When an MFM capacitor at V = 0 (film: Pca21 Hf0.5Zr0.5O2 (001), both electrodes: RuO2 (100) with O termination) (8 cation planes thick, ordered alloy, rutile RuO2 strained to fit the film, abrupt single-domain model, polarization counted from cubic fluorite, with 1/2 O removed and 1/2 F added for each outermost cation at its top interface, polarized toward the top interface) is calculated with r2SCAN+rVV10 (remark: not checked against measurements), the mean cation–anion relative polar displacement along the plane normal in the bulk is 0.29 angstrom. We ran r2SCAN+rVV10 on a shorted capacitor of wurtzite Al0.67Sc0.33N (0001) between Mo(110) electrodes (8 cation planes thick, ordered alloy with zigzag chains of the rarer cation, bcc Mo strained to fit the film, single domain, with Y in place of all the outermost cations at its top interface, polarized toward the top interface) (remark: not checked against measurements) and found that its mean cation–anion relative polar displacement along the plane normal in the bulk is 0.50 angstrom. When a shorted capacitor of wurtzite GaN (0001) between LaO-ended LaNiO3(001) electrodes (8 cation planes thick, cubic perovskite LaNiO3 strained to fit the film, single domain) is calculated with r2SCAN+rVV10 (remark: not checked against measurements), the mean cation–anion relative polar displacement along the plane normal in the bulk is 0.64 angstrom. When the short-circuited TiN(111)/wz-Al0.67Sc0.33N(0001)/TiN(111) heterostructure with each electrode terminated by its Ti plane (8 cation planes thick, ordered alloy with zigzag chains of the rarer cation, rock-salt TiN strained to fit the film, single domain, with In in place of all the outermost cations at its top interface, polarized away from the top interface) is calculated with r2SCAN+rVV10 (remark: not checked against measurements), the mean cation–anion relative polar displacement along the plane normal in the bulk is 0.50 angstrom.